- hexagonal yttrium indium oxide (P63cm), at a temperature of 300 K: r2SCAN median free path (heat carriers) 100 nm, median speed (heat carriers) 3.1 km/s, median lifetime (heat carriers) 25 ps
- Y2O(CN2)2 (C2/c), at 300 K: r2SCAN median free path (heat carriers) 29 nm, median speed (heat carriers) 3.4 km/s, median lifetime (heat carriers) 7.0 ps
- LiInGeO4 (Pnma), at 300 K: r2SCAN median free path (heat carriers) 27 nm, median speed (heat carriers) 3.0 km/s, median lifetime (heat carriers) 8.8 ps
- YMoN3 (P21/m), at a temperature of 600 K: r2SCAN median free path (heat carriers) 25 nm, median speed (heat carriers) 3.2 km/s, median lifetime (heat carriers) 6.9 ps
- YVOSe2 (C2/m), at a temperature of 600 K: r2SCAN median free path (heat carriers) 6.9 nm, median speed (heat carriers) 2.5 km/s, median lifetime (heat carriers) 2.7 ps
- Sn3TeSe8 (R-3m), at a temperature of 300 K: r2SCAN+rVV10 median free path (heat carriers) 47 nm, median speed (heat carriers) 2.0 km/s, median lifetime (heat carriers) 20 ps
- Cd4Te3Se (P-43m), at a temperature of 300 K: r2SCAN+rVV10 median free path (heat carriers) 90 nm, median speed (heat carriers) 1.6 km/s, median lifetime (heat carriers) 65 ps
- Cs2SnGe3O9 (P63/m), at a temperature of 600 K: r2SCAN median free path (heat carriers) 9.9 nm, median speed (heat carriers) 2.4 km/s, median lifetime (heat carriers) 4.4 ps
- LaGeS3 (P21/c), at 300 K: r2SCAN median free path (heat carriers) 28 nm, median speed (heat carriers) 2.3 km/s, median lifetime (heat carriers) 10 ps
- TlTbP2Se6 (P21), at 600 K: r2SCAN+rVV10 median free path (heat carriers) 19 nm, median speed (heat carriers) 1.5 km/s, median lifetime (heat carriers) 9.9 ps
- gallium(III) sulfide (Cm), at a temperature of 600 K: r2SCAN+rVV10 median free path (heat carriers) 30 nm, median speed (heat carriers) 2.3 km/s, median lifetime (heat carriers) 12 ps
- Sr6YMn(BO3)6 (P-1), at 600 K: r2SCAN+U median free path (heat carriers) 11 nm, median speed (heat carriers) 2.9 km/s, median lifetime (heat carriers) 2.3 ps